Computed values

adsorbed AlCl3F on Al/Rh-terminated RhAl(110)
functional: optB88-vdW//rev-vdW-DF2
remark: the same calculation in rev-vdW-DF2 missed its lab check; some starts fell apart, so it may be short-lived
formation energy relative to Al(s), HCl(g), HF(g) and H2(g): -6.70 eV

O interstitial at the coincidence-site-lattice interface between tetragonal WSi2(110) and Ti-terminated TiN(111), solute at its lowest-energy site, one per 0.71 nm², with TiN strained 1.2% and 0.4% to fit a 4:9 surface-cell match at 0.2° rotation
functional: r2SCAN
remark: an idealized interface, with no sites tried inside the TiN
d_min(O-Ti) at the O solute: 1.94 Å
d_min(O-W) at the O solute: 2.02 Å
d_min(O-Si) at the O solute: 2.46 Å
d_min(O-N) at the O solute: 2.59 Å
q_Bader of the O solute: -1.29 e
O solute Voronoi volume: 9.5 Å^3

perovskite compound CaZrO3, film orientation (110), biaxial strain -2%, space group Pnma (No. 62), pseudocubic frame with a ≤ b, single domain, temperature 0 K, constant strain
functional: LDA
remark: not checked against measurements
out-of-plane dielectric constant between fields of ±1 MV/cm: 27.8
change in out-of-plane polarization from 0 to 1 MV/cm: 2.37 μC/cm2
capacitive energy density at 1 MV/cm (E ⊥ film plane): 1.18 J/cm³

reaction Ir(C2H4)(Cp)* → Ir(C2H4)* + (Cp)* on Ir(211)
functional: harmonic transition-state theory on optB88-vdW//rev-vdW-DF2
remark: the same calculation in rev-vdW-DF2 missed its lab check on barriers; no saddle, as the path falls straight to the products
log10(k_rev/s⁻¹) at 300 °C, per site at unit coverages: 3.5

Mo growth on the Mo(110) surface by thermal ALD with Mo(η6-toluene)2/O3 cycles, doses: 10 Pa for 2 s then 100 Pa for 10 s, with 5 s purges
functional: a mean-field microkinetic model on rev-vdW-DF2 (worse than guessing on published processes)
remark: this model missed its lab check; depends on steps whose barriers are unknown; the model has no sink for the precursor's carbon, so any that stays limits growth; saturation is unsure, as dense layers rebuild the surface; no growth of Mo, with solid MoO2 favoured; that may be false, as this functional puts deposition too far uphill; the lack of growth may be false, as a ligand can't leave in the model
net per-cycle Mo growth at 100 °C: 0.00 atoms/nm²
net per-cycle Mo growth at 200 °C: 0.00 atoms/nm²
net per-cycle Mo growth at 300 °C: 0.00 atoms/nm²

reaction RuCp2* → Ru(Cp)* + (Cp)* on Ru(0001) precovered with 7.5 H per nm², slab area 1.59 × 10⁻¹⁴ cm² per cell
functional: harmonic transition-state theory on RPBE//rev-vdW-DF2
remark: DFT didn't follow the whole path; may be too fast, as any rise to the separated fragments isn't counted
common logarithm of the reaction probability per surface collision from the gas phase at 300 °C, layer blocking not included: -22.9

Cd on B's site in free-standing monolayer h-BN
functional: r²SCAN+rVV10
remark: depends on the cell's size; not checked against measurements
formation energy when neutral (from hcp Cd and α-B): 8.45 eV

TiI4* + AlH2* → AlH2I* + TiI3* step on the (110) surface of Al3Ti with Al termination
functional: RPBE//rev-vdW-DF2
activation energy E_a (reference: reactants adsorbed separately): 0.33 eV